Calculated properties

[r2SCAN] AsGaNi14 [P4/mmm, #123]: electrons per atom (filled shells, Ni 3d) = 8.8, band centre from the Fermi level (filled shells, Ni 3d) = -2.27 eV, electrons per atom (filled shells, Ga 4s) = 1.3, band centre from the Fermi level (filled shells, Ga 4s) = -7.94 eV, electrons per atom (filled shells, Ga 4p) = 2.6, band centre from the Fermi level (filled shells, Ga 4p) = -4.50 eV
[r²SCAN+U] MnO16P4Sn3 [Pm, #6]: electrons per atom (filled shells, Mn 3d) = 5.1, band centre from the valence band top (filled shells, Mn 3d) = -3.05 eV, electrons per atom (filled shells, Sn 5s) = 1.1, band centre from the valence band top (filled shells, Sn 5s) = -6.27 eV, electrons per atom (filled shells, Sn 5p) = 0.9, band centre from the valence band top (filled shells, Sn 5p) = -6.92 eV
[r²SCAN+rVV10] As2P [Cm]: electrons per atom (filled shells, As 4s) = 1.8, band centre from the valence band top (filled shells, As 4s) = -11.04 eV, electrons per atom (filled shells, As 4p) = 3.2, band centre from the valence band top (filled shells, As 4p) = -4.16 eV, electrons per atom (filled shells, P 3p) = 3.3, band centre from the valence band top (filled shells, P 3p) = -4.06 eV
[r2SCAN] Pd4TiZn5 [P4/mmm, #123]: electrons per atom (filled shells, Ti 3d) = 3.2, band centre from the Fermi level (filled shells, Ti 3d) = -1.52 eV, electrons per atom (filled shells, Pd 4d) = 9.6, band centre from the Fermi level (filled shells, Pd 4d) = -3.36 eV, electrons per atom (filled shells, Zn 3d) = 10, band centre from the Fermi level (filled shells, Zn 3d) = -7.48 eV